Crystal, Space group, System, Method, Remark, Result
Zn3Sb2, P42/nmc, (101) slab, r²SCAN+rVV10, -, surface energy σ 0.41 J/m^2
RuCrV4, Cmmm, (010) slab, "RPA, on RPBE's structures", -, CO adsorption energy (RPA) -3.62 eV
inverse perovskite AlSc3N, -, -, DFT-r2SCAN, -, crystal density 3.42 g/cm³; decomposition energy ΔE_d (compound minus competing phases) -81 meV per atom; E_coh 5.29 eV/atom; density of states at the Fermi level 0.48 per eV per atom
MnCa5O6, C2/m, -, r²SCANh, -, theoretical E_gap 3.96 eV
Al18Ni9Mn8Cr, C2/m, (110) slab, DFT-r2SCAN, -, surface energy σ 1.93 J/m^2
Mo4Ta3Ti2, I4/mmm, (105) slab, DFT (LDA), -, work function φ 4.41 eV
NdPS, Pnma, -, r²SCAN+rVV10, 4f moments left out, magnetic moment per atom 0.00 Bohr magnetons per atom
Ga6Co5Fe, Immm, -, DFT-r2SCAN, -, bulk elastic modulus 161 GPa